Calculated properties

Q: What does r²SCAN+rVV10 give for B2 BeTi?
A: The net moment is 0.00 μB per atom.

Task: estimate the HSE06 result for Mg2Si5N8 (Cc).
Answer: net moment 0.00 μB per atom